DFT results

Crystal & Symmetry & System & Method & Volume [Å³/atom] \\
\hline
Ti3GaC & Pm-3m & -1.5% biaxial strain in the (001) plane & vdW-DF & 15 \\